ωB97X-D3(BJ) run on activated complex in the gas-phase protolytic reaction between AlH(CH₃)Cl and H₂ that yields AlH₂Cl and CH₄, reaction path with 2S+1 = 1 finished: distance between the H and C atoms of the bond being made = 1.48 Å, Mayer bond order of the forming H-C bond = 0.29
ωB97X-D3(BJ) run on the transition state of the gas-phase protolysis Ti(CH3)Cl3 + (CH3)2NNH2 → Ti(CH3N(CH3)NH)Cl3 + CH4, singlet path finished: distance between the H and C atoms of the bond being made = 1.49 Å, Mayer bond order of the forming H-C bond = 0.38
ωB97X-D3(BJ) run on the transition state of the gas-phase protolysis Al(CH3CH(CH3)O)(CH3)(OH) + H2O → Al(CH3CH(CH3)O)(OH)2 + CH4, singlet path finished: distance between the H and C atoms of the bond being made = 1.49 Å, Mayer bond order of the forming H-C bond = 0.37
ωB97X-D3(BJ) run on product complex of the gas-phase protolysis Pt(CH3)3Cp + HCl → Pt(CH3)3Cl + CpH, S = 0 finished: H-C internuclear distance for the bond formed in going from reactants to products = 1.11 Å, Mayer bond order for the hydrogen–carbon bond established in the course of the reaction = 0.91
ωB97X-D3(BJ) run on transition state of the gas-phase protolysis Pt(CH3)2(cod) + HN(CH3)2 → Pt(N(CH3)2)(CH3)(cod) + CH4, singlet path; cod: 1,5-cyclooctadiene finished: distance between the H and C atoms of the bond being made = 1.40 Å, Mayer bond order of the forming H-C bond = 0.52
ωB97X-D3(BJ) run on activated complex in the gas-phase protolytic reaction between Pt(CH₃)Cl(CO)₂ and HCl that yields PtCl₂(CO)₂ and CH₄, reaction path with 2S+1 = 1 finished: distance between the H and C atoms of the bond being made = 1.29 Å, Mayer bond order of the forming H-C bond = 0.48
ωB97X-D3(BJ) run on transition state of the gas-phase protolysis Ni(CH2CHCH2)Cp + CH3CH2OH → Ni(CH3CH2O)Cp + CH3CHCH2, reaction path with 2S+1 = 1 (remark: spin-contaminated) finished: distance between the H and C atoms of the bond being made = 1.36 Å, Mayer bond order of the forming H-C bond = 0.56
ωB97X-D3(BJ) run on activated complex in the gas-phase protolytic reaction between Ni(CH₂CHCH₂)₂ and HI that yields Ni(CH₂CHCH₂)I and CH₃CHCH₂, reaction path with 2S+1 = 1 finished: distance between the H and C atoms of the bond being made = 1.87 Å, Mayer bond order of the forming H-C bond = 0.14
ωB97X-D3(BJ) run on transition state of the gas-phase protolysis Pt(MeCp)(CH3)3 + PH3 → Pt(MeCp)(CH3)2(PH2) + CH4, reaction path with 2S+1 = 1 finished: distance between the H and C atoms of the bond being made = 1.58 Å, Mayer bond order of the forming H-C bond = 0.28